[SOGGA] Li₄TeSeO₈ (P222₁, No. 17) (remark: doubtful: it includes the strain energy of another functional's geometry): enthalpy of mixing ΔH_mix from the P4122 end members Li₂TeO₄ and Li₂SeO₄ = 6.951 meV atom⁻¹